Calculated properties

1. trigonal MoSSe (No. 156), two-dimensional crystal, 1 layer thick: r2SCAN+D3(BJ) ⟨dNN⟩ 2.446 angstrom, z_max − z_min of the atomic positions 3.212 angstrom, lattice parameter a 3.236 angstrom
2. 3C-GaP, (110) face, slab thickness = 7.7 Å: PBE+D3(BJ) ionization energy 5.4 eV [experimental value: ionisation energy 5.98 eV (single crystal, (110) face, 1x1 surface)]
3. zinc-blende CdO, (110) face, slab thickness = 10.8 Å: PBE+D3 EA 5.3 eV
4. monoclinic TiWAl₆ (No. 12), neutral H interstitial defect, supercell of 24 atoms: DFT-PBE maximum host-atom displacement 0.072 angstrom
5. NbMoS2Se2 (Pm): GFN1-xTB (tight binding) average volume per atom 18 A^3/atom
6. cotunnite (PbCl2) (Pnma), (010) surface, 6.7 Å film: HSE06@PBE calculated smallest direct gap 3.726 eV [experimental value: bulk PbCl2 (orthorhombic, Pnma): band gap 4.86 eV (5 K, from n=1 and n=2 excitons, assumed hydrogenic, exciton series)]
7. rhombohedral Ca₂N (No. 166), (112̄0) face, slab thickness = 3.6 Å: DFT-PBE surface energy γ 0.6 J/m^2
8. VSe (P63/mmc): WC (remark: not the ground state) D(E) averaged from about 0.4 eV below to about 0.4 eV above EF 0.968 states/eV per atom, spin polarization near the Fermi level 44.31 %, maximum site-projected spin moment 1.720 μB
9. Ta3AlC2 (P63/mmc): DFT-PBEsol D(E) averaged from about 0.4 eV below to about 0.4 eV above EF 0.196 states/eV per atom
10. PtGe₂, (010)-cut slab, film thickness ~12 Å: DFT-PBEsol vacuum work function 4.6 eV
11. rhombohedral ordered In₀.₅Ga₀.₅Se (No. 160), two-dimensional crystal, number of layers: 3: PBE+D3(BJ) calculated band-gap energy 0.7 eV
12. orthorhombic FeGeSi (No. 46): DFT-PBEsol calculated band-gap energy 0.0 eV
13. cubic Lu₂CdS₄ (No. 227), neutral vacancy on the Lu sublattice, supercell of 28 atoms: PBE+D3(BJ) (remark: doubtful: the moment doesn't fit the electron count, so bands are partly filled on this k-mesh) net μ_spin per cell 2.222 μB, maximum site-projected spin moment 0.273 μB
14. monoclinic ordered W₀.₅Mo₀.₅S₂ (No. 6), two-dimensional crystal, number of layers: 2: PBE+D3(BJ) ⟨dNN⟩ 2.403 angstrom, z_max − z_min of the atomic positions 9.184 angstrom, mean interlayer distance 6.043 angstrom
15. 3R-MoSe₂, two-dimensional crystal, number of layers: 2: PBE+D3(BJ) (remark: doubtful) EA 3.9 eV
16. monoclinic Pb₃Sn₃S₃Te₂Se (No. 8): DFT-PBEsol volumetric mass density 7.081 g cm⁻³, ⟨dNN⟩ 2.899 angstrom, lattice parameter a 7.405 angstrom, lattice parameter b 12.82 angstrom, lattice constant c 7.392 angstrom, conventional unit cell angle β 109.8 degrees